Computed values

According to r2SCAN+rVV10, beta-AuSe in C2/m has a reflectance (450 nm) of 47 %, a reflectance (550 nm) of 48 %, a reflectance (633 nm) of 47 % and a reflectance (650 nm) of 47 %. According to r2SCAN, Ag3Zn7Al in P3m1 has a reflectance (450 nm) of 81 %, a reflectance (550 nm) of 79 %, a reflectance (633 nm) of 79 % and a reflectance (650 nm) of 79 %. At the r2SCAN level, Ca2Pt2Cu in Immm shows a reflectance (450 nm) of 42 %, a reflectance (550 nm) of 43 %, a reflectance (633 nm) of 45 % and a reflectance (650 nm) of 45 %. According to r2SCAN, Ca4Zn3 in R-3m has a reflectance (450 nm) of 48 %, a reflectance (550 nm) of 61 %, a reflectance (633 nm) of 67 % and a reflectance (650 nm) of 69 %. At the r2SCAN level, LaIr2P in Cmcm shows a reflectance (450 nm) of 49 %, a reflectance (550 nm) of 50 %, a reflectance (633 nm) of 51 % and a reflectance (650 nm) of 51 %. According to r2SCAN, W2Rh3Zn in P4/mmm has a reflectance (450 nm) of 59 %, a reflectance (550 nm) of 61 %, a reflectance (633 nm) of 61 % and a reflectance (650 nm) of 61 %. At the r2SCAN level, MgAgInSn in Cm shows a reflectance (450 nm) of 70 %, a reflectance (550 nm) of 69 %, a reflectance (633 nm) of 66 % and a reflectance (650 nm) of 65 %. According to r2SCAN, Nb2WMo2 in Cmcm has a reflectance (450 nm) of 58 %, a reflectance (550 nm) of 57 %, a reflectance (633 nm) of 61 % and a reflectance (650 nm) of 62 %.